Simulation summary

We ran ωB97X-D3(BJ) on the transition state for the gas-phase silylation reaction NbBr₅ + SiHCl₃ → Nb(SiCl₃)Br₄ + HBr (on the singlet potential energy surface) and found that its H-Br distance (forming bond) is 1.56 Å and its Mayer bond order of the incipient H···Br bond is 0.57.